Relaxed structures from a DFT study of the gas-phase ligand exchange AlF3 + Si(CH3)3(N(CH3)2) → Al(N(CH3)2)F2 + SiF(CH3)3

They can include metastable forms and fragments. Learned potentials proposed many of the starting structures.

The reactants' complex (1 Al, 5 C, 3 F, 15 H, 1 N and 1 Si atoms, singlet), relaxed in ωB97X-D3(BJ):
26
pbc="F F F"
Al 1.479 1.776 0.612
F 0.959 3.156 1.394
F 2.3 0.681 1.573
F 2.16 2.054 -0.886
C -0.832 1.599 -0.91
H -0.846 2.674 -0.674
H -0.239 1.455 -1.822
H -1.865 1.26 -1.083
N -0.214 0.85 0.216
C -1.078 0.964 1.421
H -0.557 0.546 2.291
H -1.288 2.023 1.62
H -2.028 0.425 1.274
Si 0.077 -0.9 -0.23
C -1.451 -1.504 -1.118
H -1.359 -2.592 -1.27
H -1.574 -1.043 -2.11
H -2.371 -1.333 -0.537
C 1.563 -0.969 -1.337
H 1.48 -0.296 -2.202
H 1.672 -2 -1.713
H 2.48 -0.704 -0.792
C 0.334 -1.867 1.335
H 1.129 -1.417 1.948
H 0.651 -2.887 1.063
H -0.584 -1.954 1.936
